Crystal	Theory	Remark	Reaction energy E<sub>rxn</sub>, non-interacting separate adsorbates [eV]
loss of one H atom from adsorbed CH<sub>3</sub>NC(CH<sub>3</sub>)(O)NCH<sub>3</sub> to the Co(0001) surface, leaving CH<sub>3</sub>NC(CH<sub>3</sub>)(O)NCH<sub>2</sub>* and H*	RPBE//rev-vdW-DF2	not checked against measurements	0.02